Relaxed structures from a DFT study of interstitial Co at the 90° Shockley partial in Si (Fd-3m)

They can include metastable forms and reference structures, such as a clean host or a free molecule. Learned potentials proposed many of the starting structures, and made any amorphous part.

The host after the guest has left (Si576), relaxed in r2SCAN:
576
Lattice="18.8433 -18.9121 -0.0004 21.0148 18.9121 -0.0003 0 0 15.3992" pbc="T T T"
Si 16.447 -13.001 0.032
Si 23.076 -12.996 0.04
Si 18.663 -12.212 0.031
Si 25.249 -12.16 0.039
Si 11.927 -9.859 0.026
Si 9.71 -5.792 0.043
Si 32.942 6.653 0.038
Si 26.25 9.068 0.012
Si 21.786 9.845 -0.002
Si 28.49 9.866 0.041
Si 15.17 12.168 0.042
Si 21.761 12.205 0.026
Si 17.346 12.991 0.03
Si 23.973 12.998 0.038
Si 20.995 -16.157 0.075
Si 16.541 -15.362 0.062
Si 7.477 -6.651 0.051
Si 9.701 -3.375 0.063
Si 31.776 -2.879 0.143
Si 5.075 -2.746 0.092
Si 37.927 -0.403 0.125
Si 2.468 0.398 0.13
Si 35.659 0.389 0.135
Si 35.341 2.748 0.068
Si 8.643 2.899 0.127
Si 30.712 3.378 0.085
Si 4.33 3.564 0.088
Si 30.707 5.796 0.055
Si 17.249 15.344 0.07
Si 23.881 15.358 0.07
Si 19.424 16.154 0.073
Si 4.731 -0.392 0.225
Si 9.096 0.621 0.524
Si 31.327 -0.6 0.563
Si 11.36 0.628 1.424
Si 29.069 -0.611 1.503
Si 15.736 -0.402 1.707
Si 26.44 -3.584 1.843
Si 13.15 -3.48 1.826
Si 19.903 -3.548 1.848
Si 28.655 -2.895 1.835
Si 15.449 -2.749 1.829
Si 22.139 -2.741 1.849
Si 22.414 -0.392 1.795
Si 17.995 0.386 1.783
Si 24.679 0.401 1.76
Si 18.273 2.735 1.833
Si 11.77 2.911 1.789
Si 13.984 3.597 1.813
Si 15.294 -9.845 1.924
Si 21.948 -9.846 1.922
Si 28.52 -9.794 1.881
Si 17.526 -9.061 1.918
Si 24.144 -9.037 1.918
Si 30.742 -6.782 1.887
Si 17.561 -6.698 1.881
Si 24.169 -6.694 1.886
Si 13.087 -5.861 1.879
Si 19.795 -5.906 1.88
Si 26.375 -5.922 1.871
Si 24.966 2.749 1.852
Si 20.507 3.541 1.851
Si 27.267 3.487 1.861
Si 14.046 5.938 1.857
Si 20.624 5.897 1.88
Si 27.332 5.867 1.899
Si 16.255 6.695 1.874
Si 22.852 6.7 1.894
Si 9.682 6.801 1.869
Si 16.283 9.038 1.91
Si 22.896 9.062 1.921
Si 11.904 9.814 1.884
Si 18.481 9.84 1.914
Si 25.125 9.855 1.935
Si 18.454 12.193 1.943
Si 17.696 -16.145 1.991
Si 19.891 -15.351 1.998
Si 13.088 -13.022 1.967
Si 19.785 -12.996 1.961
Si 15.316 -12.216 1.955
Si 21.983 -12.2 1.96
Si 10.814 -9.031 1.955
Si 10.829 -6.626 1.957
Si 32.923 -5.98 1.977
Si 6.32 -5.879 1.976
Si 32.868 -3.647 2.05
Si 6.252 -3.508 2.007
Si 35.003 -2.77 2.006
Si 8.472 -2.649 2.021
Si 39.053 0.41 2.018
Si 31.96 2.648 2.039
Si 5.431 2.769 2.025
Si 34.178 3.518 1.993
Si 7.56 3.662 2.038
Si 7.503 5.994 1.971
Si 29.593 6.627 1.971
Si 29.608 9.034 1.963
Si 25.109 12.223 1.96
Si 20.649 12.993 1.954
Si 20.555 15.349 1.983
Si 22.747 16.149 1.999
Si 1.435 -0.402 2.058
Si 34.636 -0.421 2.112
Si 5.806 0.422 2.178
Si 8.086 -0.31 2.376
Si 32.361 0.313 2.428
Si 12.368 -0.308 3.423
Si 28.086 0.321 3.515
Si 14.659 0.401 3.602
Si 12.026 -2.65 3.742
Si 19.088 -0.407 3.71
Si 25.783 -0.394 3.654
Si 21.348 0.4 3.727
Si 14.988 2.745 3.729
Si 10.767 3.762 3.739
Si 18.643 -9.842 3.847
Si 25.23 -9.818 3.849
Si 14.17 -9.054 3.846
Si 20.858 -9.048 3.844
Si 27.427 -9.039 3.809
Si 14.2 -6.673 3.809
Si 20.894 -6.69 3.81
Si 27.438 -6.718 3.8
Si 29.657 -6.033 3.805
Si 16.455 -5.908 3.801
Si 23.11 -5.884 3.808
Si 29.672 -3.726 3.787
Si 16.554 -3.545 3.76
Si 23.219 -3.528 3.776
Si 18.817 -2.758 3.768
Si 25.445 -2.735 3.765
Si 28.402 2.668 3.777
Si 21.601 2.752 3.769
Si 17.209 3.533 3.758
Si 23.859 3.545 3.776
Si 17.317 5.889 3.796
Si 23.963 5.909 3.81
Si 10.775 6.068 3.784
Si 19.534 6.686 3.804
Si 26.214 6.683 3.821
Si 12.992 6.75 3.788
Si 19.576 9.04 3.832
Si 12.998 9.075 3.815
Si 15.204 9.825 3.841
Si 21.787 9.845 3.848
Si 21.005 -16.151 3.934
Si 16.566 -15.346 3.916
Si 16.462 -12.988 3.884
Si 23.083 -12.989 3.893
Si 18.676 -12.201 3.882
Si 25.255 -12.153 3.891
Si 11.931 -9.854 3.878
Si 7.474 -6.648 3.895
Si 9.707 -5.789 3.893
Si 9.697 -3.373 3.913
Si 5.078 -2.746 3.943
Si 38.029 -0.399 3.948
Si 35.807 0.416 3.931
Si 35.375 2.759 3.917
Si 30.741 3.373 3.937
Si 4.338 3.57 3.943
Si 30.72 5.794 3.906
Si 32.952 6.659 3.892
Si 26.251 9.063 3.853
Si 28.488 9.869 3.878
Si 15.188 12.155 3.883
Si 21.764 12.203 3.875
Si 17.364 12.98 3.873
Si 23.976 12.998 3.889
Si 17.284 15.33 3.903
Si 23.885 15.357 3.92
Si 19.454 16.149 3.911
Si 31.812 -2.888 4.008
Si 2.508 0.407 3.992
Si 8.64 2.901 3.977
Si 4.756 -0.389 4.083
Si 9.082 0.621 4.375
Si 31.415 -0.613 4.491
Si 11.351 0.627 5.274
Si 29.139 -0.584 5.378
Si 15.739 -0.402 5.55
Si 22.442 -0.389 5.646
Si 18.001 0.388 5.619
Si 24.718 0.401 5.611
Si 11.767 2.908 5.638
Si 28.525 -9.782 5.733
Si 17.565 -6.695 5.731
Si 24.182 -6.683 5.738
Si 13.086 -5.86 5.729
Si 19.799 -5.902 5.729
Si 26.39 -5.906 5.724
Si 26.468 -3.568 5.699
Si 13.149 -3.479 5.676
Si 19.911 -3.544 5.696
Si 28.685 -2.858 5.692
Si 15.448 -2.748 5.677
Si 22.151 -2.736 5.697
Si 18.278 2.737 5.678
Si 24.964 2.752 5.694
Si 20.514 3.543 5.694
Si 27.253 3.499 5.692
Si 13.981 3.593 5.661
Si 14.047 5.932 5.703
Si 20.626 5.901 5.727
Si 27.326 5.876 5.74
Si 16.254 6.695 5.725
Si 22.857 6.696 5.738
Si 9.685 6.811 5.721
Si 11.903 9.84 5.742
Si 13.103 -13.018 5.818
Si 19.787 -12.993 5.815
Si 15.325 -12.21 5.807
Si 21.985 -12.195 5.813
Si 15.298 -9.841 5.775
Si 21.953 -9.84 5.775
Si 17.53 -9.057 5.768
Si 10.813 -9.028 5.803
Si 24.15 -9.028 5.77
Si 30.748 -6.746 5.751
Si 10.828 -6.624 5.807
Si 32.95 -6.002 5.82
Si 6.32 -5.883 5.826
Si 35.054 -2.782 5.83
Si 34.204 3.523 5.847
Si 7.508 6 5.823
Si 29.579 6.654 5.797
Si 16.283 9.038 5.763
Si 22.898 9.059 5.77
Si 29.602 9.05 5.801
Si 18.487 9.826 5.76
Si 25.127 9.849 5.782
Si 18.465 12.172 5.784
Si 25.109 12.219 5.811
Si 20.655 12.989 5.804
Si 20.564 15.344 5.832
Si 22.754 16.149 5.85
Si 17.695 -16.148 5.851
Si 19.891 -15.349 5.855
Si 32.929 -3.68 5.888
Si 6.249 -3.512 5.86
Si 8.469 -2.649 5.874
Si 1.46 -0.399 5.91
Si 34.83 -0.411 5.859
Si 39.09 0.413 5.87
Si 31.994 2.663 5.899
Si 5.436 2.772 5.88
Si 7.564 3.667 5.891
Si 5.805 0.424 6.045
Si 8.084 -0.311 6.235
Si 32.629 0.36 6.22
Si 12.369 -0.307 7.27
Si 28.148 0.341 7.4
Si 14.663 0.401 7.448
Si 19.078 -0.407 7.549
Si 25.821 -0.394 7.517
Si 16.452 -5.91 7.65
Si 16.552 -3.547 7.607
Si 23.223 -3.526 7.626
Si 18.813 -2.758 7.612
Si 25.453 -2.731 7.617
Si 12.025 -2.65 7.591
Si 21.333 0.402 7.558
Si 14.99 2.745 7.577
Si 28.372 2.697 7.611
Si 21.6 2.753 7.616
Si 17.213 3.532 7.605
Si 23.86 3.546 7.623
Si 10.768 3.759 7.589
Si 17.32 5.887 7.645
Si 10.776 6.065 7.631
Si 12.995 6.741 7.632
Si 16.449 -13.005 7.738
Si 23.089 -12.982 7.744
Si 18.665 -12.21 7.735
Si 25.262 -12.139 7.742
Si 11.928 -9.856 7.727
Si 18.637 -9.85 7.698
Si 25.245 -9.798 7.699
Si 14.165 -9.058 7.695
Si 20.854 -9.051 7.694
Si 27.445 -9.004 7.66
Si 7.474 -6.652 7.747
Si 14.198 -6.676 7.659
Si 20.892 -6.692 7.659
Si 27.473 -6.669 7.654
Si 23.109 -5.882 7.656
Si 29.69 -5.926 7.667
Si 9.706 -5.79 7.743
Si 29.737 -3.579 7.667
Si 30.674 3.442 7.73
Si 30.697 5.837 7.723
Si 23.963 5.909 7.66
Si 19.536 6.688 7.656
Si 26.215 6.681 7.672
Si 32.939 6.656 7.732
Si 19.574 9.044 7.689
Si 13.002 9.062 7.656
Si 26.251 9.061 7.704
Si 15.204 9.823 7.697
Si 21.788 9.843 7.699
Si 28.489 9.863 7.731
Si 15.186 12.154 7.749
Si 21.762 12.202 7.73
Si 17.375 12.946 7.712
Si 23.974 12.996 7.741
Si 17.303 15.281 7.73
Si 21.007 -16.151 7.788
Si 16.542 -15.365 7.777
Si 9.697 -3.373 7.764
Si 31.946 -2.854 7.844
Si 5.073 -2.747 7.798
Si 38.073 -0.408 7.798
Si 35.865 0.376 7.776
Si 35.35 2.711 7.783
Si 8.642 2.898 7.828
Si 4.34 3.574 7.795
Si 23.88 15.356 7.776
Si 19.46 16.138 7.763
Si 4.74 -0.392 7.947
Si 2.483 0.402 7.87
Si 9.088 0.62 8.227
Si 32.49 -0.619 8.383
Si 11.357 0.627 9.125
Si 15.74 -0.402 9.398
Si 24.668 0.402 9.436
Si 19.897 -3.553 9.54
Si 13.149 -3.479 9.524
Si 15.449 -2.748 9.525
Si 22.134 -2.743 9.539
Si 34.645 -0.608 9.499
Si 22.406 -0.392 9.476
Si 28.934 -0.423 9.463
Si 18.002 0.387 9.467
Si 18.278 2.736 9.527
Si 24.956 2.749 9.546
Si 11.77 2.909 9.487
Si 20.514 3.541 9.543
Si 13.985 3.593 9.51
Si 15.269 -9.881 9.623
Si 21.953 -9.841 9.622
Si 28.521 -9.794 9.578
Si 17.506 -9.083 9.616
Si 24.151 -9.023 9.618
Si 30.741 -6.779 9.58
Si 17.55 -6.713 9.579
Si 24.184 -6.676 9.585
Si 13.085 -5.86 9.578
Si 19.785 -5.915 9.576
Si 26.393 -5.885 9.574
Si 26.483 -3.538 9.555
Si 28.699 -2.781 9.585
Si 27.249 3.494 9.558
Si 14.049 5.933 9.552
Si 20.626 5.9 9.578
Si 27.323 5.872 9.596
Si 16.257 6.693 9.576
Si 22.858 6.696 9.589
Si 9.682 6.802 9.567
Si 16.284 9.035 9.617
Si 22.897 9.059 9.621
Si 11.901 9.815 9.576
Si 18.483 9.836 9.62
Si 25.127 9.848 9.633
Si 17.689 -16.159 9.701
Si 19.885 -15.355 9.704
Si 19.783 -12.999 9.664
Si 15.269 -12.267 9.651
Si 21.982 -12.197 9.662
Si 10.81 -9.031 9.653
Si 10.827 -6.625 9.656
Si 32.931 -6.021 9.695
Si 6.32 -5.885 9.678
Si 6.249 -3.513 9.712
Si 35.079 -2.898 9.673
Si 8.469 -2.65 9.725
Si 31.706 2.66 9.722
Si 5.435 2.768 9.73
Si 34.054 3.39 9.678
Si 7.563 3.662 9.74
Si 34.042 5.805 9.657
Si 7.505 5.995 9.671
Si 29.581 6.639 9.66
Si 29.602 9.04 9.657
Si 18.455 12.187 9.655
Si 25.109 12.218 9.662
Si 20.649 12.988 9.661
Si 20.55 15.342 9.695
Si 22.742 16.146 9.709
Si 32.911 -3.701 9.775
Si 1.416 -0.407 9.793
Si 39.021 0.394 9.77
Si 5.805 0.421 9.898
Si 31.106 0.361 9.957
Si 8.086 -0.312 10.086
Si 12.373 -0.308 11.12
Si 14.666 0.4 11.298
Si 27.812 0.37 11.345
Si 12.028 -2.65 11.441
Si 19.077 -0.409 11.399
Si 25.599 -0.394 11.415
Si 21.331 0.401 11.411
Si 14.991 2.745 11.427
Si 10.769 3.759 11.438
Si 18.625 -9.864 11.544
Si 25.225 -9.823 11.546
Si 14.161 -9.064 11.543
Si 20.842 -9.064 11.54
Si 27.422 -9.046 11.505
Si 14.196 -6.68 11.506
Si 20.877 -6.705 11.506
Si 27.428 -6.725 11.496
Si 29.647 -6.049 11.497
Si 16.45 -5.913 11.498
Si 23.091 -5.898 11.504
Si 29.663 -3.743 11.492
Si 16.551 -3.549 11.456
Si 23.189 -3.544 11.471
Si 18.813 -2.761 11.461
Si 25.405 -2.749 11.467
Si 28.307 2.694 11.523
Si 21.597 2.752 11.467
Si 17.215 3.53 11.456
Si 23.855 3.546 11.477
Si 17.321 5.886 11.497
Si 23.962 5.909 11.511
Si 10.775 6.065 11.48
Si 12.994 6.741 11.481
Si 19.536 6.687 11.507
Si 26.213 6.683 11.527
Si 19.574 9.044 11.542
Si 12.999 9.062 11.504
Si 21.002 -16.157 11.636
Si 16.5 -15.393 11.602
Si 16.424 -13.027 11.578
Si 23.079 -12.994 11.592
Si 18.645 -12.227 11.577
Si 25.252 -12.157 11.59
Si 11.923 -9.867 11.572
Si 7.476 -6.654 11.597
Si 9.708 -5.791 11.593
Si 9.7 -3.375 11.613
Si 5.072 -2.75 11.649
Si 37.82 -0.423 11.626
Si 35.472 0.32 11.574
Si 35.286 2.697 11.593
Si 4.335 3.566 11.644
Si 30.678 5.827 11.619
Si 32.927 6.64 11.585
Si 26.25 9.061 11.555
Si 15.203 9.814 11.552
Si 21.787 9.843 11.551
Si 28.49 9.86 11.584
Si 15.18 12.142 11.61
Si 21.76 12.202 11.583
Si 17.354 12.966 11.592
Si 23.973 12.995 11.592
Si 17.273 15.311 11.642
Si 23.877 15.354 11.627
Si 19.43 16.149 11.62
Si 31.785 -2.864 11.686
Si 2.484 0.399 11.719
Si 8.644 2.898 11.677
Si 30.635 3.43 11.664
Si 4.741 -0.394 11.798
Si 31.174 -0.615 12.121
Si 9.093 0.619 12.075
Si 11.36 0.627 12.974
Si 28.96 -0.645 13.084
Si 15.742 -0.402 13.25
Si 18.004 0.385 13.32
Si 24.585 0.418 13.349
Si 11.771 2.91 13.337
Si 28.519 -9.795 13.428
Si 30.737 -6.787 13.433
Si 17.556 -6.704 13.429
Si 24.153 -6.709 13.434
Si 13.086 -5.862 13.427
Si 19.788 -5.912 13.427
Si 26.356 -5.944 13.419
Si 19.894 -3.552 13.394
Si 26.405 -3.613 13.396
Si 13.151 -3.48 13.374
Si 28.611 -2.932 13.388
Si 15.451 -2.749 13.376
Si 22.127 -2.745 13.396
Si 22.355 -0.392 13.362
Si 18.279 2.734 13.379
Si 24.93 2.76 13.416
Si 20.514 3.54 13.396
Si 27.218 3.519 13.443
Si 13.985 3.594 13.36
Si 14.048 5.933 13.402
Si 20.627 5.898 13.429
Si 16.257 6.69 13.428
Si 22.858 6.695 13.441
Si 9.683 6.801 13.417
Si 11.902 9.809 13.431
Si 17.659 -16.163 13.533
Si 19.864 -15.366 13.544
Si 13.077 -13.036 13.511
Si 19.768 -13.01 13.508
Si 15.304 -12.227 13.501
Si 21.968 -12.211 13.508
Si 15.287 -9.854 13.472
Si 21.936 -9.858 13.47
Si 17.519 -9.068 13.465
Si 24.132 -9.05 13.466
Si 10.812 -9.035 13.502
Si 10.829 -6.628 13.505
Si 32.914 -5.981 13.524
Si 6.322 -5.887 13.527
Si 34.156 3.501 13.532
Si 27.312 5.889 13.464
Si 7.505 5.994 13.52
Si 29.572 6.65 13.534
Si 16.284 9.032 13.471
Si 29.6 9.046 13.518
Si 22.898 9.057 13.472
Si 18.481 9.834 13.472
Si 25.128 9.848 13.485
Si 18.451 12.185 13.509
Si 25.111 12.217 13.512
Si 20.642 12.997 13.509
Si 20.542 15.355 13.544
Si 32.853 -3.646 13.597
Si 6.252 -3.515 13.559
Si 34.986 -2.776 13.554
Si 8.472 -2.65 13.573
Si 1.362 -0.409 13.602
Si 34.556 -0.434 13.639
Si 38.933 0.383 13.557
Si 31.923 2.67 13.578
Si 5.437 2.768 13.577
Si 7.564 3.662 13.588
Si 22.736 16.149 13.553
Si 5.815 0.422 13.74
Si 8.092 -0.312 13.934
Si 32.282 0.331 13.921
Si 12.375 -0.308 14.97
Si 28.014 0.312 15.066
Si 25.725 -0.4 15.206
Si 14.668 0.401 15.15
Si 27.425 -6.731 15.347
Si 16.452 -5.912 15.35
Si 29.648 -3.747 15.329
Si 16.55 -3.548 15.309
Si 23.196 -3.538 15.325
Si 18.811 -2.761 15.317
Si 12.029 -2.65 15.29
Si 25.416 -2.747 15.313
Si 19.061 -0.408 15.266
Si 21.305 0.403 15.29
Si 14.99 2.746 15.279
Si 28.377 2.66 15.326
Si 21.589 2.753 15.326
Si 17.214 3.527 15.307
Si 23.845 3.554 15.343
Si 10.769 3.76 15.288
Si 17.32 5.882 15.347
Si 10.776 6.065 15.331
Si 12.995 6.741 15.333
Si 18.633 -9.851 15.395
Si 25.223 -9.827 15.396
Si 14.166 -9.059 15.394
Si 20.849 -9.057 15.392
Si 27.42 -9.05 15.357
Si 14.198 -6.677 15.357
Si 20.882 -6.698 15.358
Si 29.645 -6.052 15.351
Si 23.096 -5.894 15.356
Si 23.958 5.914 15.369
Si 19.535 6.685 15.357
Si 26.208 6.692 15.388
Si 19.575 9.041 15.39
Si 13 9.061 15.358
Si 15.198 9.833 15.394
